Lu (P63/mmc), (0001) surface, 16.1 Å film; PBEsol; mean distance to the nearest neighbour 3.314 Å; distance between the film's outermost nuclei 13.31 Å; shortest distance between two atoms 3.302 Å
wurtzite cadmium telluride(10-10) (P63mc), film thickness 12.1 Å; PBE; mean distance to the nearest neighbour 2.813 Å; distance between the film's outermost nuclei 9.968 Å; shortest distance between two atoms 2.741 Å
chalcopyrite zinc tin phosphide(110) (I-42d), film thickness 7.9 Å; PBEsol; mean distance to the nearest neighbour 2.376 Å; distance between the film's outermost nuclei 6.454 Å; shortest distance between two atoms 2.310 Å
TiSi (Cmmm), (100) surface, 10.8 Å film; PBEsol; mean distance to the nearest neighbour 2.610 Å; distance between the film's outermost nuclei 9.106 Å; shortest distance between two atoms 2.586 Å
MnCoPb(11-20) (P63/mmc), film thickness 6.7 Å; PBE; mean distance to the nearest neighbour 2.635 Å; distance between the film's outermost nuclei 5.294 Å; shortest distance between two atoms 2.544 Å
AuAg3(11-20) (R-3m), film thickness 8.6 Å; PBEsol; mean distance to the nearest neighbour 2.794 Å; distance between the film's outermost nuclei 7.056 Å; shortest distance between two atoms 2.768 Å
MnPt3, (111) surface slab, approximately 9 Å thick, with Nb on the outermost Mn sites; PBEsol; mean distance to the nearest neighbour 2.679 Å; height between the outermost atoms 6.822 Å; distance from a replaced site to the nearest atom of the rest of the film 2.678 Å
Pt2GeSi (Pmn21), (100) surface, 7.3 Å film; PBE; mean distance to the nearest neighbour 2.418 Å; distance between the film's outermost nuclei 5.917 Å; shortest distance between two atoms 2.355 Å
Ag2S (P43212), (100) surface, 8.9 Å film; r2SCAN; mean distance to the nearest neighbour 2.448 Å; distance between the film's outermost nuclei 7.770 Å; shortest distance between two atoms 2.374 Å
Ag2CuSn(100) (Pmn21), film thickness 9.2 Å; PBEsol; mean distance to the nearest neighbour 2.770 Å; distance between the film's outermost nuclei 7.128 Å; shortest distance between two atoms 2.675 Å
ZrTiNbN3(11-20) (P3m1), film thickness 7.7 Å; PBEsol; mean distance to the nearest neighbour 2.058 Å; distance between the film's outermost nuclei 6.213 Å; shortest distance between two atoms 1.966 Å
tungsten disulphide (P63/mmc), 2D slab, 2 ML; PBE+D3(BJ); mean distance to the nearest neighbour 2.409 Å; height between the outermost atoms 9.236 Å; mean spacing of the layers 6.085 Å
Y2Sc3N5(100) (C2/m), film thickness 19.0 Å; PBEsol; mean distance to the nearest neighbour 2.200 Å; distance between the film's outermost nuclei 17.66 Å; shortest distance between two atoms 1.989 Å
BiSbS3 (Cm), 2D slab, 2 ML; PBE+D3(BJ); mean distance to the nearest neighbour 2.561 Å; height between the outermost atoms 15.51 Å; mean spacing of the layers 8.923 Å
cuprite (copper(I) oxide), (111)-oriented surface, film thickness 5.0 Å; PBE; mean distance to the nearest neighbour 1.859 Å; distance between the film's outermost nuclei 4.044 Å; shortest distance between two atoms 1.837 Å
TiNbRu2(110) (P4/mmm), film thickness 6.5 Å; PBEsol; mean distance to the nearest neighbour 2.623 Å; distance between the film's outermost nuclei 4.519 Å; shortest distance between two atoms 2.567 Å